DFT results

HSE12s run on Ir3Co (I4/mmm), +1% uniaxial strain along [001] finished: total magnetic moment per atom = 0.72 μB per atom
r²SCAN run on Tm2PdPtBi2 (P-4m2) (remark: doubtful: the average over energy may be far from the value at the Fermi level itself, and can even change the other way) finished: electronic DOS in a window of about ±0.2 eV centered on the Fermi energy = 1.120 states/eV per atom